CoPdB2 (space group Pmc21) (1/1 SL) was studied in PBEsol, where its avg. distance from Pd to its 7 NNs equals 2.276 Å.